B$_{6}$N$_{5}$As [R32] / rev-vdW-DF2 / theoretical density 2.830 g/cm^3 / average distance from each atom to its closest neighbor 1.515 angstrom / length of lattice vector a 4.627 angstrom / unit-cell edge length c 19.93 angstrom / mean distance between the arsenic site and the 3 closest atoms 1.823 angstrom
3C-SiC [F$\bar{4}$3m], uniaxially strained by -1.5% along [001] / vdW-DF-cx (remark: doubtful: the result may have an error that comes from the set-up or the analysis) / electron effective mass 0.30 mₑ; vs experiment: unstrained SiC (zincblende, F-43m): electron mass = 0.31 m_e
NiAuAl [I-4m2] / MACE-MPA-0 (machine-learned potential) (remark: without LO-TO splitting) / maximum zone-center phonon frequency (no LO-TO splitting) 239 cm-1
Os [P6$_{3}$/mmc], at 2.5 GPa / r2SCAN meta-GGA / density of electronic states g(E) within roughly 0.2 eV on either side of the Fermi level 0.565 states/eV per atom / mean Fermi speed 8.275 10⁵ m/s / T$_{m}$ 3235 K; vs experiment: Os (hexagonal, P63/mmc) at ambient pressure: melting point = 3300 K
NbV$_{2}$O$_{6}$ [P$\bar{3}$m1] / DFT (PBE) (remark: doubtful) / largest single-site spin moment (m$_{max}$) 1.225 μB
In$_{2}$GaAlO$_{6}$ [P$\bar{6}$m2], same cell size and shape as Sc$_{2}$GaAlO$_{6}$ / mBJ (remark: doubtful) / m$_{h}$* (harmonic average over directions) 2.352 mₑ
Bi$_{2}$ScIn$_{3}$N$_{6}$ [C2] / PET-MAD-S 1.6 (machine-learned potential) / cell volume per atom 13.8 Å3/atom
Fe$_{2}$PtPdNi$_{4}$ [Amm2] / PET-OMat-S (machine-learned potential) (remark: without LO-TO splitting) / maximum zone-center phonon frequency (no LO-TO splitting) 256 cm-1
Mo2RuCo [P4/mmm] / DFT (PBEsol) / elastic stiffness constant C$_{13}$ 227.0 GPa / elastic stiffness constant C$_{33}$ 434.8 GPa / elastic stiffness constant C$_{44}$ 161.3 GPa / polycrystalline Poisson's ratio ν (Hill average) 0.308 / isotropic aggregate V$_{P}$ 6.525 km/s / transverse sound velocity v$_{t}$ of the polycrystalline aggregate 3.439 km/s
TiZr2NbSi8 [Pmm2] / MACE-MPA-0 (machine-learned potential) / cell volume per atom 15.7 Å3/atom
Ho$_{3}$Mn$_{11}$C$_{4}$ [Cmmm] / DFT (PBE) / length of lattice vector a 5.167 angstrom / lattice parameter b 8.876 angstrom / unit-cell edge length c 9.600 angstrom
Co$_{3}$ZnFe$_{8}$O$_{16}$ [P$\bar{4}$m2] / PBE+U / cell volume per atom 11.1 Å3/atom
CdIn$_{4}$As$_{4}$O [R3m] / r2SCAN meta-GGA / E$_{form}$ -0.48 eV/atom
MoSSe [Cm], -2.4% biaxial strain in the (100) plane / PBE+D3(BJ) / maximum distance from Mo to its first-shell neighbors 2.516 angstrom / lattice strain perpendicular to the (100) planes 0.942 %
ordered Sn$_{0.25}$Si$_{0.75}$O$_{2}$ [Cmmm], [010], [001] shear strain component = +3.38% / GLLB-SC / m$_{h}$* (harmonic average over directions) 1.668 mₑ
cubic perovskite PbSnO$_{3}$, same cell size and shape as CaSnO$_{3}$ / GLLB-SC / m$_{h}$* (harmonic average over directions) 0.821 mₑ